Simulation summary

With DFT-LDA, we obtain for Mg14CuCoO16 (space group P4/mmm) (remark: doubtful) a density of electronic states g(E) within roughly 0.4 eV on either side of the Fermi level of 0.119 states/eV per atom and a spin polarization near the Fermi level of -7.44 %. Calculations on hexagonal Ga2InTl3C3 (space group P-62m) with GGA-PBEsol yield a heat of formation of 0.78 eV per atom. With DFT-LDA, we obtain for trigonal ZnMgO2 (space group P3m1) a cell volume per atom of 11.6 Å³/atom. With EAM (force field), we obtain for WMo5 (space group C2/m) (+3% biaxial strain in the (100) plane, other dimensions held) an energy relative to the unstrained structure of 53.56 meV atom⁻¹ and an average in-plane normal stress (+ tensile, − compressive) of 16.93 GPa. With PET-OMat-S (machine-learned potential), we obtain for tetragonal NbVLi2Se6 (space group P4/m) a cell volume per atom of 22.1 Å³/atom. Calculations on CoNiAl (space group Cm) (+1% biaxial strain in the (001) plane) with DFT-LDA yield a density of electronic states g(E) within roughly 0.2 eV on either side of the Fermi level of 1.020 states/eV per atom, a spin polarization near the Fermi level of -18.75 % and a maximum local spin moment of 0.412 μ_B. With GGA-PBEsol, we obtain for rhombohedral Si5C3Ge2 (space group R3m) (+1% biaxial strain in the (0001) plane) an a-axis lattice constant of 3.274 angstrom, a unit-cell parameter c of 44.16 angstrom, a calculated density of 3.909 g/cm³, a mean distance to the closest neighbouring atom of 1.992 angstrom, a minimum first-shell distance around Ge of 2.294 angstrom and a longest Ge–neighbour distance in the first coordination sphere of 2.397 angstrom. Calculations on GeSi5N8 (space group Pm) with AM05 yield a hole effective mass (harmonic mean over directions) of 1.078 m₀.